First-principles data

PET-MAD-S 1.6 (machine-learned potential) predicts that Br3Ge2I3Sr (space group Cm) (remark: doubtful: it includes the strain energy of another functional's geometry) has a ΔE_mix vs. C2/m SrGe2Br6 and C2/m SrGe2I6 of 2.035 meV atom⁻¹.